With rev-vdW-DF2 on r2SCAN+rVV10 geometries, we obtain for one HF molecule on an unsupported monolayer of h-BN perforated by an 16-atom pore with the four-ring pyrene geometry and 10 singly H-capped rim atoms (the two faces of the relaxed defect are inequivalent, one labelled upper) (remark: r2SCAN+rVV10 missed its lab check on the few such cases measured; partly strain, at r2SCAN+rVV10's lattice constant) a barrier to pass through the sheet from its deepest physisorption well of 0.102 eV.